| Compound | Symmetry | System | Method | Remark | Result |
|---|---|---|---|---|---|
| PdSi | Pnma | MnP-type structure, axes b < a < c, in tension along [010], other stresses relaxed | r2SCAN | not checked against measurements; approximate; only a few wavevectors were tested | Cauchy stress at the first lattice instability (elastic type) 12.1 GPa; engineering strain at which the crystal first becomes unstable in tension 12.5 % |
| ruthenium(IV) oxide | P4$_2$/mnm, #136 | rutile-type structure, in tension along [001], other stresses relaxed | r2SCAN | not checked against measurements; approximate; only a few wavevectors were tested | ideal strength (true stress, limited by phonon instability) 49.0 GPa; engineering strain at which the crystal first becomes unstable in tension 13.3 % |
| vanadium trialuminide | I4/mmm, #139 | D022 structure, in tension along [001], other stresses relaxed | r2SCAN | not checked against measurements; run without spin, though a magnetic state lies lower at the highest stress; approximate; only a few wavevectors were tested | Cauchy stress at the first lattice instability (elastic type) 29.9 GPa; engineering strain at which the crystal first becomes unstable in tension 17.3 % |
| TaC | Fm-3m | in shear on (110) along [1-10], other stresses relaxed | r2SCAN | not checked against measurements; approximate; only a few wavevectors were tested | ideal strength (true stress, limited by phonon instability) 22.2 GPa; critical engineering shear strain γ$_c$ for the first lattice instability 7.8 % |
| niobium trialuminide | I4/mmm, #139 | D022 structure, under a constant hydrostatic pressure of 4 GPa, in tension along [100], other stresses relaxed, stress and strain counted from the hydrostatic state | r2SCAN | not checked against measurements; approximate; only a few wavevectors were tested | ideal strength (true stress, limited by phonon instability) 26.1 GPa; engineering strain at which the crystal first becomes unstable in tension 14.4 % |